Simulation summary

When a surface Al atom (bonded to 3 O, and to C of the adsorbate; 0.3 Å above the adsorbate-free surface's top heavy atom) beside intact adsorbed Pt(MeCp)Me3 on clean (0001) face of Al2O3 in the alpha phase (coverage 0.73 × 10¹⁴ cm⁻²) is calculated with r²SCAN ΔSCF on r²SCAN+rVV10 geometries (remark: its lab check passed, but had no case like this; its calibration, in a metal, may not carry over), the binding energy Eb of the aluminum 2p3/2 level with respect to the vacuum level of the surface without adsorbates (calibrated to one measured line) is 78.14 eV.